Simulation summary

Within SCAN, In4PAs2Sb in P-42m is found to have a calculated bandgap of 0.00 eV. PbSi5C6 in P31m was studied in GW (G₀W₀@r²SCAN), where its calculated direct band gap equals 3.268 eV. Within rev-vdW-DF2, Sr₂TeBr₂ in R-3m, No. 166 (+2.25% uniaxial strain along [0001]) is found to have an atomic volume of 37.7 A^3/atom. Within MACE-MPA-0 (machine-learned potential), Li₂RbCsI₄ in Imm2, No. 44 (+1% biaxial strain in the (100) plane) is found to have an E(ε) − E(0) of 0.506 meV/atom and an average in-plane stress (tensile positive) of 0.187 GPa. Within r2SCAN meta-GGA, CuMg₂Ba in R3m, No. 160 is found to have an atomic volume of 29.6 A^3/atom. Within DFT (PBEsol), YOsGe3 in I4mm is found to have an atomic volume of 18.9 A^3/atom. Within HSE06 hybrid DFT, Zn₂FeZr₃ in P4/mmm, No. 123 is found to have a calculated bandgap of 0.00 eV. Within optPBE-vdW, Al₂NiCo₂ in R3m, No. 160 is found to have an atomic volume of 11.8 A^3/atom.